Calculated properties

When Sn2TiZr5 [I4/mmm] (+4.5% shear strain between [001] and [110]) is calculated with LDA, the D(E) averaged from about 0.2 eV below to about 0.2 eV above E_F is 1.203 states/eV per atom, the strain-induced change in total energy is 9.254 meV atom⁻¹ and the shearing stress is 3.196 GPa.
We ran PET-OMat-S+D3(BJ) (machine-learned potential) on In2Te2BrI [Cm] and found that its K_0 is 13 GPa.